Simulation summary

LuScAs₂O₈ (I4̄m2), +1.5% shear deformation between [001] and [100] / optB88-vdW / calculated smallest valence-to-conduction band gap at the same k-point 3.453 eV